With MS-PBEl, we obtain for Mg3Cu3S4Te2 in P3m1 (at 4 GPa) a density of states within about 0.4 eV of the Fermi level of 0.532 states/eV per atom.
With HSE, we obtain for monoclinic Nb9Fe2Ru intermetallic in C2/m (+2% biaxial strain in the (001) plane) a density of states within about 0.4 eV of the Fermi level of 0.491 states/eV per atom, an energy relative to the unstrained cell of 13.22 meV/atom and a mean in-plane stress, positive in tension of 6.192 GPa.